DFT results

| Crystal | System | Theory | Remark | Result |
|---|---|---|---|---|
| Co_6/θ-TaN(0001)-Ta (clean surface, Ta-terminated) | lowest flat-lying form | PBEsol | - | smallest Co-Co separation within the cluster 2.48 Å; shortest adsorbate–Ta(surface) distance 2.39 Å; Bader charge transfer from the cluster to the support (positive when the cluster loses electrons) -2.61 e; μ_spin(cluster), Hirshfeld 5.7 Bohr magnetons; E_adh (vs. isolated cluster at its as-adsorbed geometry, positive if bound) 19.91 eV |
| Co_6 on clean Ti-terminated TiN(111) | lowest heaped or upright form | PBEsol | the slab's magnetism may be an artefact | smallest Co-Co separation within the cluster 2.21 Å; shortest adsorbate–Ti(surface) distance 2.34 Å; Bader charge transfer from the cluster to the support (positive when the cluster loses electrons) -2.92 e; μ_spin(cluster), Hirshfeld 7.5 Bohr magnetons; E_adh (vs. isolated cluster at its as-adsorbed geometry, positive if bound) 14.40 eV |